Simulation summary

Fe3MnNi2B6 (space group Amm2) / MACE-MPA-0 (machine-learned potential) / frequency of the lowest Γ-point optical mode (negative values denote imaginary frequencies) 150.0 cm⁻¹
Mn3AlC (space group Pm-3m, no. 221), uniaxial strain ε = -1.6% along [110] / revPBE / electronic density of states near the Fermi level (within about 0.2 eV) 0.732 states/eV per atom / near-EF spin polarization -41.46 % / maximum spin magnetic moment on a single atom 1.337 μB; vs experiment: unstrained Mn3AlC (perovskite type, Pm-3m): ordered moment = 1.25 μB (for Mn)